Calculated properties

When Tcᵢ in Si (elemental silicon) (charge -1, spin 1, about Td symmetry, nucleus: Si with 4 Si at 2.35 to 2.36 Å, 5.93 Å from the atom with the most spin, mean of 12 alike) is calculated with PBEsol on HSE06 geometries (remark: sensitive to the k-mesh), the Voronoi atomic spin population ρ is 0.012 electrons.